Calculated properties

r²SCAN predicts that the BaSrZnP2 (100) surface (space group Cmc21) (6.4 Å thick film) has an electron affinity of 2.27 eV.
r²SCAN gives the (101) surface of Zr2Sn (space group I4/mcm) (4.4 Å film) a mean distance to the nearest neighbour of 2.962 Å, a distance between the film's outermost nuclei of 2.920 Å and a shortest distance between two atoms of 2.962 Å.
MS1 gives Ta substituting for Hf (site 2 of 2) in Hf4ZnGeC2 (space group P-6m2) (1 in 16) a density of states within about 0.4 eV of the Fermi level of 0.383 states/eV per atom.
GGA-PBEsol predicts that the Sr3AgIn (001) surface (space group Cmcm) (5.6 Å thick film) has a work function of 2.76 eV.
HSE predicts that the (110) surface of Ba5Ag (space group P4/mmm) (5.9 Å film) has a density of states within about 0.2 eV of the Fermi level of 1.039 states/eV per atom.
PET-OMat-S+D3(BJ) (machine-learned potential) gives a Ti dopant on a Sc site (Ti_Sc) (site 2 of 2) in yttrium scandate (space group R3) (1/8 substitution) a substitution energy of 1.29 eV.
optB88-vdW predicts that V6AlSn (space group Pm-3) has a density of states within about 0.4 eV of the Fermi level of 1.372 states/eV per atom, a spin polarisation near the Fermi level of -8.80 % and a largest spin moment on one atom of 0.249 μB.
r²SCAN gives an Y dopant on a Ca site (Y_Ca) in Ca2IrSn8 (space group P4/mmm) (1/8 substitution) a lattice constant a of 4.689 Å, a lattice constant c of 12.54 Å, a mean distance from the doped site to its 13 nearest neighbours of 3.362 Å and a change in volume per atom of -0.271 %.
HSE gives the Ag5F3Br2 (100) surface (space group C2/m) (15.4 Å thick film) a theoretical smallest direct gap of 1.251 eV.
r²SCAN gives the Fe4Pt4Ni (100) surface (space group I4/mmm) (12.1 Å thick film) a work function of 4.70 eV.
r²SCAN predicts that SnGeC3Si7 (space group Cm) (remark: doubtful: it includes the strain energy of another functional's geometry) has a formation energy of 0.31 eV/atom.
r2SCAN+D3(BJ) predicts that a Sb dopant on a S site (Sb_S) (site 1 of 2) in KIrS2 (space group R3m) (1/14 substitution) has a theoretical widest gap near the Fermi level of 1.369 eV and a theoretical gap between filled and empty levels of 0.000 eV.
GGA-PBEsol predicts that YBiO4 (space group P2/c) has a mean electron effective mass of 0.34 m_e.
r²SCAN gives the ScFe4Si2 (001) surface (space group P42/mnm) (3.7 Å thick film) (remark: doubtful) a work function of 4.77 eV.
r2SCAN+rVV10 predicts that HfRe3S4Te4 (space group R3m) has a density of states within about 0.4 eV of the Fermi level of 0.430 states/eV per atom.
GGA-PBEsol gives Cu21Si2Ge (space group Immm) a bulk modulus of 167 GPa.
HSE gives LaY3O6 (space group R3) a theoretical widest gap near the Fermi level of 5.732 eV and a theoretical gap between filled and empty levels of 5.732 eV.
TM gives the CaSn2Bi2 (10-11) surface (space group R-3m) (11.6 Å thick film) a work function of 4.19 eV.
MS-PBEl predicts that an Al dopant on a Rh site (Al_Rh) in L12 TaRh3 (3.7% Al substitution) has a density of states within about 0.4 eV of the Fermi level of 0.480 states/eV per atom.
HSE gives a neutral Mo antisite on the W site (Mo_W) in WMo3N2 (space group P-4m2) (24-atom simulation cell, with respect to the elemental phases) (remark: doubtful: it includes the strain energy of another functional's geometry) a formation energy of -0.38 eV.
HSE gives the (11-20) surface of HgSbAs (space group R3m) (7.8 Å film) (remark: doubtful: it includes the strain energy of another functional's geometry) a surface energy of -0.01 J/m2.
GGA-PBEsol gives La2YIn3SeS5 (space group Cm) a mean electron effective mass of 0.78 m_e.
r²SCAN predicts that La3RuTe (space group C2/m) has a lattice constant a of 12.45 Å, a lattice constant b of 4.439 Å, a lattice constant c of 11.48 Å, a density of 7.033 g/cm³, a mean distance to the nearest neighbour of 2.943 Å and a β of the conventional cell of 106.1 °.
MS-B86bl gives the LaYPS (11-20) surface (space group R3m) (10.1 Å thick film) a theoretical band gap of 0.00 eV.
GGA-PBEsol gives the TaNb2Mn3 (110) surface (space group P4/mmm) (6.4 Å thick film) a work function of 4.61 eV.
PET-OMat-S (machine-learned potential) predicts that the CaZrV2O8 (100) surface (space group I-4m2) (7.0 Å thick film) has a surface energy of 0.37 J/m2.
GGA-PBEsol predicts that a neutral missing Ge atom (v_Ge) (next to 6 Fe and 3 Mn) in MnFeGe (space group P-62m) (27-atom simulation cell, with respect to the elemental phases) has a formation energy of 2.34 eV.
r²SCAN gives Nb substituting for Ag in AgAlS2 (space group P3m1) (1 in 9) a net spin moment of the cell of 4 μB and a largest spin moment on one atom of 1.920 μB.
rSCAN gives a substitutional bismuth impurity at the aluminum site (next to 3 C) in Al6C3N2 (space group R-3m) (1 of 18 replaced) a net spin moment of the cell of 0.013 μB and a largest spin moment on one atom of 0.002 μB.
r²SCAN predicts that the CoTi2S4 (100) surface (space group C2/m) (16.4 Å thick film) (remark: doubtful) has a work function of 3.28 eV.
r²SCAN predicts that a neutral missing Ni atom (v_Ni) in MgNi2O4 (space group Cmcm) (periodic cell with 42 atoms) has a mean outward shift of the defect site's first shell of neighbours of 0.150 Å and a largest shift of a host atom of 0.264 Å.
r²SCAN predicts that the (10-10) surface of FePt5 (space group P-62m) (16.5 Å film) has a work function of 5.23 eV.